Calculated properties

interstitial H in amorphous In-Ga-Zn oxide (In:Ga:Zn = 4:1:1), mean over sites
functional: DD-PBE0
remark: a learned potential made the glass; not checked against measurements
transition level below conduction band (+1/-1, counting only the hydride at -1): -0.79 eV

one N atom replacing one O atom in amorphous In-Ga-Zn oxide (In:Ga:Zn atomic ratio 10:1:1), in place of an O atom that had two Ga neighbors at 1.84 and 1.86 Å and one Zn neighbor at 1.94 Å
functional: DD-PBE0
remark: a learned potential made the glass; not checked against measurements, and a related check on crystals missed; one site in one model; includes a lasting rearrangement of the glass
transition level below conduction band (+1/-1): 0.29 eV
transition level above valence band (+1/-1): 2.52 eV